Q: What does optB86b-vdW on r2SCAN geometries give for the neutral Al vacancy in hexagonal titanium aluminum carbide Ti2AlC in #194 (remark: not checked against measurements)?
A: The E_f (bulk Al reference) is 3.00 eV.

Q: What does ωB97M-V//ωB97X-D3(BJ) give for the gas-phase dissociation SiMe2I2⁺ (rearranged) → SiMeI2⁺ + CH3 (remark: not checked against measurements)?
A: The energy of dissociation at 0 K is 1.94 eV.

Task: estimate the transition-state theory on rev-vdW-DF2//r2SCAN+rVV10 result for the reaction [CO2]H* + RuO4 → [CO2]ORuO2(OH)* at a full inhibitor layer of HCOOH (bound by HCOOH + OH* → CHO2* + H2O; 4.1 per nm²) on a-SiO2 (4.1 OH/nm²) (A = 1.45 nm², P = 10 Pa) (remark: not checked against measurements; an unconfirmed saddle; one patch of a glass that a learned potential made; the slab has a lower form; with estimated vibrations).
Answer: log10(r_net / s⁻¹) per site at 150 °C, competing reactions neglected -3.1, log10(r_net / s⁻¹) per site at 250 °C, competing reactions neglected -2.6 and log10(r_net / s⁻¹) per site at 350 °C, competing reactions neglected -2.2

Q: What does B2GP-PLYP-D3(BJ)//ωB97X-D3(BJ) give for gaseous BiPh3 (name: triphenylbismuth) (remark: not checked against measurements; the ion is at best metastable)?
A: The adiabatic electron affinity is -0.07 eV and the vertical detachment energy (VDE) of the anion is 0.63 eV.